tetragonal Mo$_4$Rh$_5$Zn(1 0 1) slab (space group P4/mmm), 8.1 Å slab; HSE06 hybrid DFT (remark: doubtful: it includes the strain energy of another functional's geometry); γ$_{surf}$ 2.88 J/m2
tetragonal CoLaSb$_2$(1 0 1) slab (space group P4/nmm), 8.0 Å slab; DFT (PBEsol); γ$_{surf}$ 0.83 J/m2
Sn3Ge5C2 (space group Imm2), (010) surface, 7.7 Å film; r2SCAN meta-GGA; γ$_{surf}$ 0.78 J/m2
tetragonal Ni$_4$Si(1 1 0) slab (space group I4/m), 15.3 Å slab; HSEsol (remark: doubtful: it includes the strain energy of another functional's geometry); γ$_{surf}$ 2.64 J/m2
trigonal CoNi$_2$PtSi$_5$(11$\bar{2}$0) slab (space group P3m1), 5.6 Å slab; r2SCAN meta-GGA; γ$_{surf}$ 1.64 J/m2
tetragonal CaPRu(1 0 1) slab (space group P4/nmm), 10.4 Å slab; DFT (PBEsol) (remark: doubtful: the cells may differ in a second way, such as a distortion that only some of them made, so their differences needn't come from the stated change); γ$_{surf}$ 1.21 J/m2
tetragonal Ac$_2$MgO$_4$(1 0 0) slab (space group I4/mmm), 5.9 Å slab; r²SCAN+D4; γ$_{surf}$ 1.51 J/m2
tetragonal AgLaNiSi$_2$(1 0 0) slab (space group P4/nmm), 8.3 Å slab; HSE06 hybrid DFT (remark: doubtful: it includes the strain energy of another functional's geometry); γ$_{surf}$ 1.48 J/m2
cubic Br$_6$Cs$_2$NaTi(1 1 0) slab (space group Fm$\bar{3}$m), 15.4 Å slab; DFT (PBEsol); γ$_{surf}$ 0.17 J/m2
cubic CoRhTiZn(1 1 0) slab (space group F$\bar{4}$3m), 10.4 Å slab; HISS (remark: doubtful: it includes the strain energy of another functional's geometry); γ$_{surf}$ 2.65 J/m2
rhombohedral CdHg$_3$Se$_2$Te$_2$(11$\bar{2}$0) slab (space group R3m), 8.9 Å slab; r2SCAN meta-GGA; γ$_{surf}$ 0.16 J/m2
orthorhombic AuIrLa$_3$(1 1 0) slab (space group Cmcm), 11.9 Å slab; DFT (PBEsol); γ$_{surf}$ 0.99 J/m2
Mg2RhAu (space group Fm-3m), (110) surface, 6.7 Å film; DFT (PBEsol); γ$_{surf}$ 1.29 J/m2
tetragonal ordered Mg$_{0.5}$Zn$_{0.5}$Sc(1 1 0) slab (space group P4/mmm), 9.4 Å slab; PET-OMAD-S (machine-learned potential); γ$_{surf}$ 1.16 J/m2
tetragonal AsTeU(1 0 0) slab (space group P4/nmm), 4.1 Å slab; PET-OMat-S (machine-learned potential); γ$_{surf}$ 0.64 J/m2
rhombohedral MgRh$_4$Zr$_3$(11$\bar{2}$0) slab (space group R$\bar{3}$m), 9.1 Å slab; DFT (PBEsol); γ$_{surf}$ 1.62 J/m2
vacancy-ordered double perovskite Cl$_6$HfRb$_2$(1 1 1) slab (space group Fm$\bar{3}$m), 5.8 Å slab; PET-OMAD-S (machine-learned potential); γ$_{surf}$ 0.05 J/m2
tetragonal AgBaMg(1 0 0) slab (space group P4/nmm), 7.0 Å slab; HSE06 hybrid DFT (remark: doubtful: it includes the strain energy of another functional's geometry); γ$_{surf}$ 0.50 J/m2
orthorhombic B$_4$Co$_2$Ta(0 0 1) slab (space group Immm), 12.4 Å slab; r2SCAN meta-GGA; γ$_{surf}$ 2.79 J/m2
orthorhombic CoGeU(0 1 0) slab (space group Pnma), 6.5 Å slab; rVV10 (remark: doubtful: it includes the strain energy of another functional's geometry); γ$_{surf}$ 1.53 J/m2
Sc4RuZn (space group P4/mmm), (101) surface, 12.4 Å film; DFT (PBEsol); γ$_{surf}$ 1.62 J/m2
rhombohedral LiN$_3$(11$\bar{2}$0) slab (space group R$\bar{3}$m), 8.1 Å slab; sX-LDA (remark: doubtful: it includes the strain energy of another functional's geometry); γ$_{surf}$ 0.24 J/m2
monoclinic Ba$_6$FO$_5$(0 1 0) slab (space group C2/m), 17.4 Å slab; optB88-vdW (remark: doubtful: it includes the strain energy of another functional's geometry); γ$_{surf}$ 1.33 J/m2
CaIn3Bi2 (space group C2/c), (100) surface, 10.6 Å film; HSE06 hybrid DFT (remark: doubtful: it includes the strain energy of another functional's geometry); γ$_{surf}$ 0.47 J/m2
orthorhombic AsPSr$_2$Zn(1 0 0) slab (space group Cmc2$_1$), 6.3 Å slab; HSE06 hybrid DFT (remark: doubtful: it includes the strain energy of another functional's geometry); γ$_{surf}$ 0.95 J/m2
monoclinic CN$_3$Ti$_4$(1 1 0) slab (space group P2/c), 7.6 Å slab; MACE-MPA-0 (machine-learned potential); γ$_{surf}$ 2.35 J/m2
tetragonal Pt$_4$V(1 0 1) slab (space group I4/m), 9.8 Å slab; BEEF-vdW (remark: doubtful: it includes the strain energy of another functional's geometry); γ$_{surf}$ 2.14 J/m2
half-Heusler HfPbPt(1 1 0) slab, 4.5 Å slab; r2SCAN meta-GGA; γ$_{surf}$ 1.42 J/m2
tetragonal Ag$_4$Sn(1 1 0) slab (space group I4/m), 9.2 Å slab; HISS (remark: doubtful: it includes the strain energy of another functional's geometry); γ$_{surf}$ 0.89 J/m2
tetragonal AlBNb$_4$(1 0 1) slab (space group P4/mcc), 5.8 Å slab; HSE12 (remark: doubtful: it includes the strain energy of another functional's geometry); γ$_{surf}$ 2.83 J/m2
orthorhombic BaIn(0 0 1) slab (space group Cmcm), 11.0 Å slab; HSE06 hybrid DFT (remark: doubtful: it includes the strain energy of another functional's geometry); γ$_{surf}$ 0.50 J/m2
Zr3Pt3ZnAl2 (space group Amm2), (010) surface, 18.3 Å film; r2SCAN meta-GGA; γ$_{surf}$ 2.14 J/m2